Calculated properties

AsBi$_3$P$_2$ (space group Cm, monoclinic) by LDA (remark: doubtful: the cell and its end members may not have kept one structure) → mixing enthalpy with respect to Cm AsP$_5$ and Cm AsBi$_5$ 95.13 meV atom⁻¹
AsBi4P (space group Cm) by rVV10 (remark: doubtful: the cell and its end members may not have kept one structure) → mixing enthalpy with respect to Cm AsP$_5$ and Cm AsBi$_5$ 32.80 meV atom⁻¹